Computed values

We ran GGA-PBEsol on Ti$_{2}$CaSrF$_{12}$ in R$\bar{3}$m (remark: doubtful: the cell and its end members may not have kept one structure) and found that its SrTiF$_{6}$–CaTiF$_{6}$ mixing energy (R$\bar{3}$m endmembers as reference) is -2.033 meV atom⁻¹.